Computed values

Compound, Space group, System, Method, Atomic volume [Å³/atom]
V3Ca2O8, C2/m, ε_biax = -1.5% in the (001) plane, SevenNet-l3i5 (machine-learned potential), 12.4
Sn3GeO8, Immm, -, rigid-ion Morse (force field), 11.3
CrLi3H6, C2/m, -, HSEsol, 8.1
Ni5Pt7, Pmm2, ε_biax = -1% in the (010) plane, PET-OMat-S (machine-learned potential), 13.7
Ge3Sn8C, P3m1, +1.5% biaxial strain in the (0001) plane, r²SCAN, 29.5
AlPt8, I4/mmm, -1% uniaxial strain parallel to [001], r²SCAN, 15.0
Al3GaSbAs3, P3m1, -, DFT-LDA, 23.8
ScLaNa2Te4, P2/m, -, r²SCAN, 32.0